ωB97M-V//PBE0-D3(BJ) run on gas-phase reaction ZrMe4 + H2O → ZrMe3(OH) + CH4 (remark: not checked against measurements; the reactants first form a complex; the barrier from the reactants' complex may be much higher) finished: ΔH^‡ at 298 K for one step, referenced to isolated reactants = -13.8 kJ/mol, one-step free-energy barrier at T = 298 K and p = 1 bar, measured from the isolated reactants = 29 kJ/mol, one-step free-energy barrier at T = 500 K and p = 1 bar, measured from the isolated reactants = 57 kJ/mol, one-step free-energy barrier at T = 700 K and p = 1 bar, measured from the isolated reactants = 85 kJ/mol
CCSD(T)//PBE0-D3(BJ) run on gas-phase reaction TiF4 + H2S → TiF3(SH) + HF (remark: not checked against measurements; the barrier from the reactants' complex may be much higher) finished: ΔH^‡ at 298 K for one step, referenced to isolated reactants = 82.1 kJ/mol
PBE0-D3(BJ) run on the gas-phase reaction HfBr4 + HF → HfFBr3 + HBr (remark: not checked against measurements; the barrier from the reactants' complex may be much higher) finished: ΔH^‡ at 298 K for one step, referenced to isolated reactants = 3.4 kJ/mol, entropy of activation at 298 K and 1 bar (elementary step, from separated reactants) = -126 J/(mol K)
RPBE//PBE0-D3(BJ) run on gas-phase reaction Al(CH3CH(CH2)CH3)2Cl → AlH(CH3CH(CH2)CH3)Cl + CH3C(CH2)CH3 (remark: the same calculation in ωB97M-V missed its lab check on main-group barriers) finished: single-step activation enthalpy at 298 K = 100.4 kJ/mol
ωB97M-V//ωB97X-D3(BJ) run on the gas-phase abstraction SiH2Cl2 + H → SiH2Cl + HCl (remark: this method missed its lab check on activation energies; part of the path wasn't followed, so the barrier may be higher) finished: activation enthalpy ΔH‡ at 298 K for the doublet pathway from isolated reactants = 54.3 kJ/mol
CCSD(T)//ωB97X-D3(BJ) run on RhCl(CO)2 + N2O → RhOCl(CO)2 + N2 (O transfer, gas phase) (remark: the same calculation in ωB97M-V missed its lab check on activation energies; its basis overbinds saddles with such heavy atoms, so the barrier is probably too low) finished: ΔH‡ (298 K, singlet path, vs. separated reactants) = 88.6 kJ/mol
PW6B95-D3(BJ)//ωB97X-D3(BJ) run on gas-phase proton-transfer reaction ZrCl4 + H2O2 → Zr(OOH)Cl3 + HCl (remark: the same calculation in ωB97M-V missed its lab check on activation energies; the saddle lies below the separated products) finished: ΔH‡ (298 K, singlet path, vs. separated reactants) = 1.4 kJ/mol
PBE0-D3(BJ) run on gas-phase reaction AlH2(MeCp) → AlH3 + cyclo[C(CH2)CHCHCHCH] (remark: the same calculation in ωB97M-V missed its lab check on main-group barriers; the saddle lies below the separated products; a bond opens before this saddle, over an unknown barrier) finished: single-step activation enthalpy at 298 K = 190.5 kJ/mol, entropy change on activation at 298 K and 1 bar, one step = -4 J/(mol K)
RPBE//PBE0-D3(BJ) run on the gas-phase reaction Al(C2H5)2(dmap) → AlH(C2H5)(dmap) + C2H4, dmap: 1-dimethylamino-2-propoxide (remark: the same calculation in ωB97M-V missed its lab check on main-group barriers) finished: single-step activation enthalpy at 298 K = 181.4 kJ/mol
PBE0-D3(BJ)//ωB97X-D3(BJ) run on conversion of CuCl(g) and SiCl3(g) into Cu(g) and SiCl4(g) via abstraction (remark: the same calculation in ωB97M-V missed its lab check on activation energies) finished: activation enthalpy ΔH‡ at 298 K for the doublet pathway from isolated reactants = -68.8 kJ/mol
r²SCAN-D4//ωB97X-D3(BJ) run on gas-phase protolysis Ni(CH2CHCH2)Cp + HI → NiCpI + CH3CHCH2 (remark: the same calculation in ωB97M-V missed its lab check on activation energies) finished: ΔH‡ (298 K, singlet path, vs. separated reactants) = 23.8 kJ/mol
ωB97M-V//ωB97X-D3(BJ) run on gas-phase silylation Al(CH3CH(CH3)O)(CH3)2 + Si2H6 → Al(CH3CH(CH3)O)(SiH3)(CH3) + SiH3CH3 (remark: not checked against measurements) finished: ΔH‡ (298 K, singlet path, vs. separated reactants) = 142.2 kJ/mol